DFT results

PBEsol+SOC predicts that CaCr2O6 (C2/m) has a largest local spin magnetic moment μ_spin of 0.976 Bohr magnetons and a largest single-atom μ_orb (magnitude) of 0.020 Bohr magnetons. DFT (PBEsol) predicts that a slab model of the (10-10) surface of barium oxide (~8 Å thick, outermost Ba replaced by Sr) has a ⟨d_NN⟩ of 2.452 Å, a vertical height h between the lowest and highest atoms of 4.791 Å and a separation between a replacement atom and the closest atom in the rest of the thin film of 2.425 Å. WC predicts that the (100) surface of Na5HCl4 (I4/mmm) (3.9 Å film) has a surface energy per unit area of 0.33 J/m². r2SCAN+rVV10 gives MgScZn3 (Cmcm) a formation energy from the elements of -0.28 eV atom⁻¹. DFT (r2SCAN) gives Ti substituting for Ta in TaW2Mo3 (P4/mmm) (1 in 4) a mean density of states in a window of roughly ±0.4 eV centred on E_F of 0.472 states/eV per atom. MACE-MPA-0 (machine-learned potential) gives Zr incorporated on the Ti sublattice (ZrTi) in Co₆NbTi (Fm-3m, #225) (substituted fraction x = 1/4) an energy of substitution of 0.50 eV. DFT (r2SCAN) predicts that AlIrFeTa (I-4m2, #119) has a mean density of states in a window of roughly ±0.4 eV centred on E_F of 0.370 states/eV per atom and a largest local spin magnetic moment μ_spin of 1.910 Bohr magnetons. PET-OMAD-S (machine-learned potential) gives Ga5SbAs2Se3 (Pmm2) a formation energy from the elements of -0.37 eV atom⁻¹.